DFT results

N diffusion along the Σ11 (113)[1-10] symmetric tilt grain boundary in bcc Mo by DFT (r2SCAN) (remark: this method missed its lab check) -> ΔE_seg (reference: most stable solute site in bulk Mo, negative = segregation favored) -2.53 eV
H diffusion along the coincidence interface of Mo(110) with two sheets of graphene, cell matching 16:22, misorientation 6.2°, strain on graphene -0.1%/-2.6% by r2SCAN+rVV10 (remark: the same calculation in r2SCAN missed its lab check; an idealized interface) -> ΔE_seg (reference: most stable solute site in bulk Mo, negative = segregation favored) -1.03 eV
O transport along the coincidence interface of Mo(110) with TiN(111), N-terminated, commensurate 14:13 interface supercell, rotated 0.8°, TiN strained 0.2%/-2.7% by RPBE (remark: the same calculation in r2SCAN missed its lab check; an idealized interface) -> ΔE_seg (reference: most stable solute site in bulk Mo, negative = segregation favored) -1.80 eV